We ran r2SCAN+rVV10 on Mo1 Se1 Te1 in P6₃mc and found that its hole eff. mass (directional harmonic avg.) is 1.091 m0.
When neutral antisite W on the Te sublattice (next to 3 Cr) in Cr1 Te4 W1 in P-6m2 (periodic cell with 24 atoms) is calculated with rev-vdW-DF2, the N(E) within ~0.4 eV of EF is 0.386 states/eV per atom, the near-EF spin polarization is 22.95 %, the total magnetization of the cell is 4.784 Bohr magnetons and the max. atomic spin moment ms is 2.206 Bohr magnetons.
When GaAlAs2 in R3m is calculated with r2SCAN meta-GGA, the cell parameter a is 4.012 Å, the unit cell dimension c is 39.28 Å, the ρ_calc is 4.487 g/cm3, the average nearest-neighbor distance is 2.454 Å and the shortest interatomic distance is 2.452 Å.
When a Cu dopant on a Rh site in As1 Mn1 Rh1 in P-62m (Cu doping level: 16.7%) is calculated with DFT (PBEsol), the N(E) within ~0.4 eV of EF is 0.554 states/eV per atom, the near-EF spin polarization is -31.07 %, the total magnetization of the cell is 18.76 Bohr magnetons and the max. atomic spin moment ms is 3.225 Bohr magnetons.
We ran PBE+D3(BJ) on In3 Te4 in R-3m and found that its V/N is 30.2 A^3/atom.
When Ag9 Au1 Bi1 In1 in Amm2 is calculated with PW91, the N(E) within ~0.4 eV of EF is 0.282 states/eV per atom.
When the (110) Br1 F1 Na2 surface in P4/mmm (slab thickness = 11.2 Å) is calculated with PET-MAD-S 1.6 (machine-learned potential), the surface energy per unit area is -0.07 J m-2.
When a (110) film of SrS (about 8 Å thick) is calculated with DFT (PBE), the E_vac − E_CBM is 1.91 eV.
When InAlAsSb in Pm is calculated with DFT-LDA, the Hill-averaged shear modulus GH is 28.83 GPa, the Young's modulus E in the Hill approximation is 74.02 GPa, the Poisson's ratio (Hill) is 0.284, the HV (empirical estimate) is 4.354 GPa, the longitudinal wave velocity of the polycrystalline aggregate is 4.348 km/s and the vt (polycrystal) is 2.390 km/s.
We ran HSE06@PBE on a 2D slab of ordered In₀.₅Ga₀.₅Se in R3m (4 ML) and found that its theoretical Eg^dir is 1.250 eV.
When Sb substituting for Se in Mg2SSe in P-4m2 (1 in 8) is calculated with r2SCAN meta-GGA, the total magnetization of the cell is 0.998 Bohr magnetons and the max. atomic spin moment ms is 0.286 Bohr magnetons.
When the (100) surface of BaZrO3 in I4/mcm (11.9 Å film) is calculated with DFT (PBEsol) (remark: doubtful: it includes the strain energy of another functional's geometry), the surface energy per unit area is 1.20 J m-2.
When a neutral C vacancy (next to 4 Mo and 2 W) in ordered W₀.₅Mo₀.₅C in Pmm2 (32-atom supercell, elemental reference states) is calculated with r2SCAN meta-GGA (remark: doubtful: it includes the strain energy of another functional's geometry), the formation enthalpy is 2.48 eV.
We ran DFT (PBEsol) on the (100) Ge1 O4 Ti1 surface in Imm2 (slab thickness = 3.7 Å) and found that its average nearest-neighbor distance is 1.766 Å, its separation of the film's two opposite outermost atomic planes is 2.464 Å and its shortest interatomic distance is 1.730 Å.
When the (001) lithium scandium oxide surface in P4₁2₁2 (slab thickness = 8.2 Å) is calculated with DFT (PBEsol), the E_vac − E_CBM is 1.62 eV.
We ran DFT (PBE) on a 2D slab of Ga1 In5 Se4 Te2 (remark: doubtful) and found that its E_vac − E_CBM is 4.38 eV.
When a neutral Ta vacancy (next to 4 Nb and 4 Ta) in Ta3Nb in Fm-3m (32-atom cell, Ta-rich) is calculated with r2SCAN+rVV10, the formation enthalpy is 2.85 eV.
We ran DFT (PBE) on a neutral Ge interstitial in ordered Ge₀.₃₇₅Si₀.₆₂₅ in P3m1 (periodic cell with 32 atoms) and found that its maximum atomic displacement in the host lattice is 1.437 Å.
When a 2D slab of ordered Sn₀.₇₅Ge₀.₂₅O in P2₁ (layer count 1) is calculated with rev-vdW-DF2, the formation energy is -1.27 eV/atom.
We ran DFT (PBEsol) on the (010) ordered Mg₀.₂₅Zn₀.₇₅O surface in Cm (slab thickness = 6.5 Å) and found that its E_vac − E_CBM is 4.11 eV.
We ran HSE06 hybrid DFT on ordered Si₀.₇₅Ge₀.₂₅ in Fmm2 and found that its theoretical bandgap is 0.68 eV.
We ran PET-OMat-S (machine-learned potential) on the (100) Mn1 Rb1 Te2 surface in I-4m2 (slab thickness = 6.5 Å) and found that its surface energy per unit area is 0.32 J m-2.
We ran r2SCAN+D3(BJ) on a sheet of ZrSnS4 in P2/m (1 layer) and found that its theoretical bandgap is 0.66 eV.
When neutral antisite Al on the In sublattice in ordered InGa₀.₅Al₀.₅O₃ in P-6m2 (30-atom supercell, elemental reference states) is calculated with SevenNet-0 (machine-learned potential), the formation enthalpy is -2.94 eV.
We ran HSE06 hybrid DFT on a 2D slab of Hf1 S2 Se2 Sn1 in Pm (layer count 1) and found that its theoretical bandgap is 0.00 eV.
We ran DFT (PBE) on the (11-20) C1 Hf1 Mo1 N1 surface in P3m1 (slab thickness = 4.5 Å) and found that its N(E) within ~0.2 eV of EF is 0.758 states/eV per atom.
We ran r2SCAN meta-GGA on neutral antisite Co on the Ni sublattice in Co2 Fe3 Ni1 in P4/mmm (24-atom supercell, elemental reference states) (remark: doubtful: it includes the strain energy of another functional's geometry) and found that its formation enthalpy is -0.47 eV.
We ran DFT (PBEsol) on the (110) L10 NiCu surface (slab thickness = 7.0 Å) and found that its work function Φ is 4.96 eV.
We ran r2SCAN meta-GGA on the (11-20) Al1 As1 Bi1 In1 surface in R3m (slab thickness = 6.7 Å) and found that its E_vac − E_CBM is 4.43 eV.
When a Sn dopant on an Al site (site 3 of 4) in ordered AlTe₀.₂₅Se₀.₂₅S₀.₅ in P3m1 (1 in every 16 substituted) is calculated with r2SCAN+rVV10 (remark: doubtful), the energy of substitution is 1.32 eV.
When Mo1 Nb1 S3 Se5 W2 in Pm is calculated with PBE+D3(BJ), the average nearest-neighbor distance around W (CN = 6) is 2.488 Å and the average nearest-neighbor distance around Mo (CN = 6) is 2.493 Å.
When neutral antisite Al on the Mg sublattice (next to 4 Al, 2 In and 6 Mg) in ordered MgAl₀.₅In₀.₅ in P2/m (periodic cell with 32 atoms) is calculated with r2SCAN meta-GGA, the N(E) within ~0.4 eV of EF is 0.371 states/eV per atom.